Formula; Space group; Functional; Bulk modulus [GPa]
CdZnGe2As4; I-4, #82; DFT-PBEsol; 64